Simulation summary

At the r²SCAN level, strontium ruthenium oxide (Sr7Ru2O12) in R32, No. 155 shows a magnetic moment of 0.00 μB/atom.